LaAg3Si (Cm) (on the lattice of LaAg3Ga) was studied in rev-vdW-DF2, where its N(E) within ~0.2 eV of EF equals 0.424 states/eV per atom. hexagonal InFeO3 (P63/mmc) (at 3 GPa) was studied in GGA-PBEsol (remark: not the ground state), where its N(E) within ~0.2 eV of EF equals 0.673 states/eV per atom, its spin polarization ratio near the Fermi energy equals -82.24 % and its maximum site-projected spin moment equals 2.276 μ_B. BeZnPb2Sb3P (P1, #1) was studied in r2SCAN meta-GGA, where its N(E) within ~0.2 eV of EF equals 0.097 states/eV per atom. NbMo2Pt (P4_2/mmc, #131) was studied in r²SCAN+D3(BJ)-ATM+SOC, where its N(E) within ~0.2 eV of EF equals 1.081 states/eV per atom. aluminium monotelluride (Fm-3m, #225) (cell parameters taken from GaTe) was studied in r2SCAN meta-GGA, where its N(E) within ~0.2 eV of EF equals 0.439 states/eV per atom and its mean carrier speed at the Fermi energy equals 9.834 10⁵ m/s. Within GGA-PBEsol, Rh2InSn (P4/mmm, #123) is found to have a N(E) within ~0.2 eV of EF of 0.511 states/eV per atom, a Voigt–Reuss–Hill shear modulus of 46.37 GPa, a Young's modulus (Voigt–Reuss–Hill average) of 127.5 GPa, an elastic constant C11 of 222.5 GPa, an elastic constant C12 of 131.8 GPa and an elastic constant C13 of 155.3 GPa. Co2PtAl3 (P4/mmm, #123) was studied in GGA-PBEsol, where its N(E) within ~0.2 eV of EF equals 0.320 states/eV per atom, its Voigt–Reuss–Hill shear modulus equals 103.7 GPa, its Young's modulus (Voigt–Reuss–Hill average) equals 264.8 GPa, its elastic constant C11 equals 365.2 GPa, its elastic constant C12 equals 81.97 GPa and its elastic constant C13 equals 157.0 GPa. Within r2SCAN meta-GGA, MnNiSi4 (P4/mmm) is found to have a N(E) within ~0.2 eV of EF of 0.449 states/eV per atom. Within OFR2, MgCuPtAl (F-43m, #216) is found to have a N(E) within ~0.2 eV of EF of 0.288 states/eV per atom and a mean carrier speed at the Fermi energy of 10.73 10⁵ m/s. Zr2SSeTe2 (P3m1) (at 1.5 GPa) was studied in rVV10, where its N(E) within ~0.2 eV of EF equals 0.255 states/eV per atom. Within HSE06 hybrid DFT, La2PSb (P4/mmm, #123) (cell parameters taken from La2AsSb) is found to have a N(E) within ~0.2 eV of EF of 0.044 states/eV per atom. ScTaP2 (R-3m, #166) (cell parameters taken from ScZrP2) was studied in DFT-LDA, where its N(E) within ~0.2 eV of EF equals 0.391 states/eV per atom and its mean carrier speed at the Fermi energy equals 5.019 10⁵ m/s. Y2CuGa3 (Cm) was studied in r2SCAN meta-GGA (remark: doubtful), where its N(E) within ~0.2 eV of EF equals 0.519 states/eV per atom. Within DFT-LDA, KCoTe2 (R3m) (on the lattice of KCoSe2) is found to have a N(E) within ~0.2 eV of EF of 0.440 states/eV per atom and a mean carrier speed at the Fermi energy of 2.485 10⁵ m/s. HgNi (Pm-3m, #221) (cell parameters taken from AuNi) was studied in r²SCAN+SOC, where its N(E) within ~0.2 eV of EF equals 0.534 states/eV per atom and its maximum site-projected spin moment equals 0.001 μ_B. Zn7P (Fm-3m, #225) was studied in r2SCAN meta-GGA, where its N(E) within ~0.2 eV of EF equals 0.296 states/eV per atom. Within HSE06 hybrid DFT, HfTa2C2 (Immm) is found to have a N(E) within ~0.2 eV of EF of 0.241 states/eV per atom, a Voigt–Reuss–Hill shear modulus of 155.2 GPa, a Young's modulus (Voigt–Reuss–Hill average) of 380.3 GPa, a Hill-averaged Poisson ratio of 0.225, a polycrystalline longitudinal elastic wave velocity vl of 5.647 km s⁻¹ and a speed of sound (shear waves, polycrystal) of 3.363 km s⁻¹. Within r²SCAN+rVV10+SOC, Ir2PtAl4 (R-3m, #166) is found to have a N(E) within ~0.2 eV of EF of 0.254 states/eV per atom. Within r2SCAN meta-GGA, Ti4MoAl (P4/mmm, #123) is found to have a N(E) within ~0.2 eV of EF of 1.192 states/eV per atom, a ħω_p (directional average) of 4.461 eV, a Drude ħω_p (ab-plane component) of 5.297 eV, a bare c-axis plasma frequency ωp,c of 1.889 eV, an orientation-averaged ρλ product of 8.203 10⁻¹⁶ Ω m² and a basal-plane ρλ of 5.886 10⁻¹⁶ Ω m². Within SG4, Hf2ZrInC (P4/mmm) (on the lattice of Hf2TiInC) is found to have a N(E) within ~0.2 eV of EF of 0.492 states/eV per atom. MoPAs (Cmc2_1, #36) (-2.25% (001) biaxial strain, out-of-plane dimension fixed) was studied in LAK, where its N(E) within ~0.2 eV of EF equals 0.137 states/eV per atom. Within GGA-PBEsol, PtCu2Al (P4/mmm, #123) is found to have a N(E) within ~0.2 eV of EF of 0.390 states/eV per atom, a mean carrier speed at the Fermi energy of 6.469 10⁵ m/s, a Voigt–Reuss–Hill shear modulus of 65.80 GPa, a Young's modulus (Voigt–Reuss–Hill average) of 176.5 GPa, an elastic constant C11 of 242.2 GPa and an elastic constant C12 of 176.7 GPa. ZrTiAg (I4mm, #107) (under uniaxial strain of -1% in the [100] direction) was studied in TM, where its N(E) within ~0.2 eV of EF equals 0.702 states/eV per atom, its mean carrier speed at the Fermi energy equals 3.202 10⁵ m/s, its energy difference ΔE with respect to the unstrained lattice equals 0.601 meV atom⁻¹ and its uniaxial normal stress (compression negative) equals -1.016 GPa. SrPdAu4 (P-6m2, #187) was studied in r²SCAN+SOC, where its N(E) within ~0.2 eV of EF equals 0.264 states/eV per atom. Within r2SCAN meta-GGA, MnCo5Pd2 (I4/mmm, #139) is found to have a N(E) within ~0.2 eV of EF of 0.529 states/eV per atom, a spin polarization ratio near the Fermi energy of -49.57 % and a maximum site-projected spin moment of 3.782 μ_B. CaZr2Ir2 (I4/mmm, #139) (-1.5% biaxial strain parallel to (001)) was studied in DFT-LDA, where its N(E) within ~0.2 eV of EF equals 0.691 states/eV per atom. Within GGA-PBEsol, Mg2ScPd2 (C2/m, #12) is found to have a N(E) within ~0.2 eV of EF of 0.483 states/eV per atom, a ħω_p (directional average) of 4.021 eV and an orientation-averaged ρλ product of 16.27 10⁻¹⁶ Ω m². MgTiAg4 (Cmmm, #65) was studied in rVV10, where its N(E) within ~0.2 eV of EF equals 0.502 states/eV per atom. MgSc2Ti (P4/mmm, #123) was studied in vdW-DF3-opt2, where its N(E) within ~0.2 eV of EF equals 1.091 states/eV per atom and its mean carrier speed at the Fermi energy equals 1.877 10⁵ m/s. Within GGA-PBEsol, Hf3P4 (R-3m, #166) (cell parameters taken from Th3P4) is found to have a N(E) within ~0.2 eV of EF of 0.613 states/eV per atom. Within r²SCAN-L, L12 Pt3Mg (remark: doubtful) is found to have a N(E) within ~0.2 eV of EF of 1.002 states/eV per atom and a mean carrier speed at the Fermi energy of 3.939 10⁵ m/s. Within r²SCAN+D3(BJ), TaNbCS2 (C2/m) is found to have a N(E) within ~0.2 eV of EF of 0.273 states/eV per atom.